We ran HSE on a Ga_Ge center in zinc-blende GeSi (chemical potentials referenced to the elemental phases) (remark: not checked against measurements) and found that its formation energy ΔE_f with the Fermi level at the center of the bandgap is 0.26 eV, its most stable charge state with the Fermi level at midgap is -1 e, its E_f(q = 0, E_F = E_VBM) is 0.69 eV and its E_f(q = -1, E_F = E_VBM) is 0.81 eV.
We ran r2SCAN+rVV10//rev-vdW-DF2 on Ni(CO)4 on the Ni/Si-terminated NiSi(010) surface (b < a < c setting) (remark: the same calculation in rev-vdW-DF2 missed its lab check on binding energies) and found that its Gibbs adsorption energy within the harmonic approximation at 200 °C and 10 Pa is -0.54 eV, its Gibbs adsorption energy within the harmonic approximation at 300 °C and 10 Pa is -0.25 eV and its Gibbs adsorption energy within the harmonic approximation at 400 °C and 10 Pa is 0.05 eV.
When the reaction Si-H + HF → Si-F + H2 of one molecule with one Si-H bond in hydrogenated amorphous silicon carbide (SiC:H) with 42% H (modelled as Si40C44H60) (at one 1.5 Å bond picked for a low product, with the attacked Si bonded to 1 H and 3 C, and the leaving H to 1 Si) is calculated with transition-state theory on r2SCAN+rVV10 (remark: not checked against measurements; the glass is a bond-switching model; may be several orders of magnitude too high; no tunnelling or back reaction), the log10 of the rate constant in s⁻¹ from the pre-reaction complex at 25 °C is -11.5 and the log10(r/s⁻¹) for the per-bond rate r at 25 °C and an equilibrium gas pressure of 1 bar is -11.6.
When the reaction MoF6 → MoF5* + F* at a full inhibitor layer of butanethiol (bound by BuSH → C4H9* + S* + ½ H2; 2.7 per nm²) on bare tungsten(110) (surface cell area 1.48 nm²) is calculated with r2SCAN+rVV10 (remark: not checked against measurements; the inhibitors move aside, over an unknown barrier), the reaction energy from the separated reactants to the adsorbed products is -2.46 eV.